Calculated properties

Formula & Theory & Remark & low-frequency dielectric constant \\
\hline
a-Sn–Mg–O (27.5 at.% Sn, 8.7 at.% Mg and 63.8 at.% O) & DFT-r2SCAN & a learned potential made the glass & 14.0 \\
a-In–Zn–Al–O (32.3 at.% In, 4.5 at.% Zn, 4.1 at.% Al and 59.1 at.% O) & DFT-r2SCAN & a learned potential made the glass & 16.2 \\
amorphous Hf57La32Y11 oxide & DFT-r2SCAN & a learned potential made the glass & 21.8 \\
amorphous In56Sn24Zn12Al8 oxide & DFT-r2SCAN & a learned potential made the glass & 15.2 \\
silicon-antimony-tellurium glass (38 at.% Si, 30 at.% Sb and 32 at.% Te) & DFT-r2SCAN & a learned potential made the glass & 19.6 \\
amorphous Hf93Al7 oxynitride with 5% N & DFT-r2SCAN & a learned potential made the glass & 19.0 \\
a-Al–Nb–Si–O (18.2 at.% Al, 12.3 at.% Nb, 3.8 at.% Si and 65.7 at.% O) & DFT-r2SCAN & a learned potential made the glass & 12.1 \\
a-Hf–Al–O (31.9 at.% Hf, 1.7 at.% Al and 66.4 at.% O) & DFT-r2SCAN & a learned potential made the glass & 17.6 \\
amorphous As30Ge20Te50 & DFT-r2SCAN & a learned potential made the glass & 20.6 \\
amorphous Si77Mg15Al8 oxide & DFT-r2SCAN & a learned potential made the glass & 4.81 \\
a-Sn–Mg–Zn–O (21.3 at.% Sn, 11.8 at.% Mg, 6.3 at.% Zn and 60.6 at.% O) & DFT-r2SCAN & a learned potential made the glass & 13.5 \\
a-Hf–Ta–Al–Si–O (17.7 at.% Hf, 8.2 at.% Ta, 4.6 at.% Al, 2.3 at.% Si and 67.3 at.% O) & DFT-r2SCAN & a learned potential made the glass & 16.0 \\
a-Hf–Mg–O (22.2 at.% Hf, 16.7 at.% Mg and 61.1 at.% O) & DFT-r2SCAN & a learned potential made the glass & 16.0 \\
a-GeSiTeSe (atomic ratio Ge:Si:Te:Se = 28:17:29:26) & DFT-r2SCAN & a learned potential made the glass & 14.9 \\
a-BC:H (15 at.% B, 61 at.% C and 24 at.% H, 2.814 g/cc) & DFT-r2SCAN & a learned potential made the glass & 9.12 \\
a-AsSbSeS (atomic ratio As:Sb:Se:S = 5:31:10:54) & DFT-r2SCAN & a learned potential made the glass & 20.6 \\